Computed values

With r²SCAN+rVV10, we obtain for ordered W0.5Mo0.5Te0.5Se1.5 in No. 187 a mean phonon frequency (W) of 161 cm-1, a mean phonon frequency (Mo) of 222 cm-1, a mean phonon frequency (Te) of 145 cm-1 and a mean phonon frequency (Se) of 193 cm-1.
With r2SCAN, we obtain for Sr3SiP4 in No. 62 a mean phonon frequency (Sr) of 112 cm-1, a mean phonon frequency (Si) of 314 cm-1 and a mean phonon frequency (P) of 240 cm-1.